## Ba2AlIr3O12 [R-3m, No. 166]
r2SCAN results
N(E_F) with SOC: 0.19 per eV per atom

## La6RuRh2Pt [R3, No. 146]
r2SCAN results
N(E_F) with SOC: 0.49 per eV per atom
cohesive energy with SOC: 5.14 eV atom⁻¹

## Y4SbAsSe2 [P2/m, No. 10]
r2SCAN+rVV10 results
N(E_F) with SOC: 0.36 per eV per atom

## Sc3IrPd2 [P4/mmm, No. 123]
r2SCAN results
N(E_F) with SOC: 0.52 per eV per atom

## Cu2HfSi [Cmcm]
r2SCAN results
N(E_F) with SOC: 0.31 per eV per atom
cohesive energy with SOC: 5.02 eV atom⁻¹

## YScPdPt [Amm2, No. 38]
r2SCAN results
N(E_F) with SOC: 0.61 per eV per atom

## Ba2Ca3Pt2 [C2/m, No. 12]
r2SCAN results
N(E_F) with SOC: 0.52 per eV per atom

## Zr4AuC2Bi [P-6m2, No. 187]
r2SCAN results
N(E_F) with SOC: 0.54 per eV per atom

## ordered Ba0.5Sr0.5CuSn2 [Amm2, No. 38]
r2SCAN results
N(E_F) with SOC: 0.38 per eV per atom

## La2AgAu3Sn4 [P-4m2, No. 115]
r2SCAN results
N(E_F) with SOC: 0.39 per eV per atom

## Fr2KZnF6 [Fm-3m, No. 225]
r2SCAN results
N(E_F) with SOC: 0.89 per eV per atom

## LiBa3PtO6 [R-3c, No. 167]
r2SCAN results
N(E_F) with SOC: 0.49 per eV per atom

## MgNiPt6 [P4/mmm, No. 123]
r2SCAN results
N(E_F) with SOC: 0.93 per eV per atom
cohesive energy with SOC: 4.98 eV atom⁻¹

## Nb3SbTe3 [P6_3/m, No. 176]
r2SCAN+rVV10 results
N(E_F) with SOC: 0.32 per eV per atom

## NiPtTe2 [R3m, No. 160]
r2SCAN+rVV10 results
N(E_F) with SOC: 0.48 per eV per atom

## Sr2Au5Al5 [Amm2, No. 38]
r2SCAN results
N(E_F) with SOC: 0.30 per eV per atom

## Zr4Au2In5 [P2/m, No. 10]
r2SCAN results
N(E_F) with SOC: 0.50 per eV per atom

## La2RuAu [P2/m, No. 10]
r2SCAN results
N(E_F) with SOC: 0.52 per eV per atom

## Ba4AuIn3 [P4/mmm, No. 123]
r2SCAN results
N(E_F) with SOC: 0.65 per eV per atom

## TiTa6Sn [Amm2, No. 38]
r2SCAN results
N(E_F) with SOC: 1.03 per eV per atom

## Pd4AuSb [C2/m, No. 12]
r2SCAN results
N(E_F) with SOC: 0.42 per eV per atom

## Rb2Pd2NpTe4 [C2/m, No. 12]
r2SCAN+rVV10 results
N(E_F) with SOC: 0.43 per eV per atom

## Sc2W2C3 [C2/m]
r2SCAN results
N(E_F) with SOC: 0.27 per eV per atom
cohesive energy with SOC: 7.02 eV atom⁻¹

## MgPd4Sn2 [R-3m, No. 166]
r2SCAN results
N(E_F) with SOC: 0.43 per eV per atom

## FrInO [Cmce, No. 64]
r2SCAN+rVV10 results
N(E_F) with SOC: 0.018 per eV per atom

## Ir4AlB3 [Pmmm]
r2SCAN results
N(E_F) with SOC: 0.21 per eV per atom
cohesive energy with SOC: 6.33 eV atom⁻¹

## PtAuAl2 [P4mm]
r2SCAN results
N(E_F) with SOC: 0.27 per eV per atom

## K3Pa2NpSe6 [C2/m]
r2SCAN+rVV10 results
N(E_F) with SOC: 0.40 per eV per atom

## Ni6RhPt [P4/mmm, No. 123]
r2SCAN results
N(E_F) with SOC: 1.17 per eV per atom
cohesive energy with SOC: 4.76 eV atom⁻¹

## Th2Au3Zn [Imm2, No. 44]
r2SCAN results
N(E_F) with SOC: 0.57 per eV per atom

## PdIn3Sn [C2/m, No. 12]
r2SCAN results
N(E_F) with SOC: 0.40 per eV per atom

## La2Au15Sn2 [R-3m, No. 166]
r2SCAN results
N(E_F) with SOC: 0.44 per eV per atom